First-principles data

With r²SCAN, we obtain for Ba2CuTeO6 (I4/mmm) a stiffness matrix element C11 of 276 GPa, a stiffness matrix element C12 of 72.1 GPa, a stiffness matrix element C13 of 79.3 GPa, a stiffness matrix element C33 of 128 GPa, a stiffness matrix element C44 of 68.5 GPa and a stiffness matrix element C66 of 55.3 GPa.
With r2SCAN+rVV10, we obtain for rhombohedral GaBiTl2I6 (R3) an average volume per atom of 42.8 A^3/atom.
With HSE, we obtain for MgNb2Co3Sb3 (Cc) a calculated minimum direct energy gap of 1.49 eV, a calculated band gap including spin-orbit coupling of 1.47 eV and a calculated minimum direct band gap with spin-orbit coupling of 1.49 eV.
With HSE, we obtain for Cs3SmU2S6 (C2/m) (remark: 4f levels left out) a calculated minimum direct energy gap of 0.55 eV.
Calculations on Zn(HSO4)2 (P21/c) with HSE yield a calculated energy band gap of 7.12 eV.
Calculations on orthorhombic silver tetrafluoroborate (Cmcm) with r²SCAN yield a ΔE_hull of 12 meV atom⁻¹, an energy of cohesion of 4.60 eV atom⁻¹ and a theoretical density of 4.04 g/cc.
With r²SCAN, we obtain for tetragonal Al5Rh4Ni (P4/mmm) an ε″ (interband, 3 eV) of 11 and an ε″ (interband, 5 eV) of 5.5.
Calculations on RbAgRuF6 (P312) with r²SCAN yield an electron DOS mass m_de of 14 m_0, a CB effective density of states at room temperature of 1.3e+21 cm⁻³, an energy separation to the next conduction band of the same spin of 0.00 eV, an E_CBM(opposite spin) − E_CBM of 1.81 eV, a hole mass of 19 m_0 and a valence-band density-of-states effective mass of 12 m_0.
Calculations on tetragonal ScCoSr2AsO3 (P4/nmm) with r²SCAN yield a transport spin polarisation of 45 %.
With r²SCAN, we obtain for tetragonal Ni5HfSc4 (P4/mmm) a CIE 1976 lightness of 66, an a* coordinate in CIELAB color space of 0.00, a CIELAB b* of -3 and a CIELAB chroma C* of 3.
Calculations on hexagonal Al3CuPd2Zr3 (P-62m) with r²SCAN yield an occupation n_3p per Al atom of 2.5 and a normalized first moment of the occupied Al 3p projected density of states about E_F of -3.04 eV.
Calculations on tetragonal NiHoSb2 (P4/nmm) with r²SCAN yield an ε″ (interband, 3 eV) of 11 and an ε″ (interband, 5 eV) of 8.7.